First-principles data

Calculations on Pt<sub>2</sub>Cu<sub>3</sub> (R-3m) (biaxial ε<sub>∥</sub> = -1%, (11-20) plane) with PBEsol yield a density of states within about 0.2 eV of the Fermi level of 0.479 states/eV per atom.

With MACE-MPA-0 (machine-learned potential), we obtain for Zr<sub>2</sub>PbO<sub>3</sub> (P-6m2) (remark: doubtful: it relaxed to a cell whose proportions differ from the given one's by over 8%) an energy of formation of -2.2 eV/atom.

With PBEsol, we obtain for Ta<sub>2</sub>O<sub>5</sub> (Pmmn) (biaxial ε<sub>∥</sub> = +2%, (100) plane) a lattice constant a of 3.786 Å, a lattice constant b of 13.28 Å, a lattice constant c of 3.944 Å, a density of 7.404 g/cm³, a mean distance to the nearest neighbour of 1.903 Å and a shortest distance from Ta to its first shell of neighbours of 1.860 Å. In experiments on unstrained Ta2O5 (tantite), the density is 8.45 g/cm³ (calculated from X-ray cell).

With PET-MAD-S 1.6 (machine-learned potential), we obtain for Cd5S4Te (R-3m) a volume of 22 Å³/atom.